We ran SevenNet-0 (machine-learned potential) on Ba3OTe2 (P-3m1) and found that its lowest optical phonon at the zone centre (negative if imaginary) is -124.6 cm⁻¹.
We ran optB88-vdW on Ti2S2SeTe (P3m1) and found that its lowest optical phonon at the zone centre (negative if imaginary) is 34.26 cm⁻¹.